* B3Ni5 (space group I4/mcm), (105) facet, nonmagnetic calculation: r2SCAN surface energy 2.38 J/m²
* Tc3Fe13 (space group Amm2), (001) surface: r2SCAN surface energy 2.67 J/m²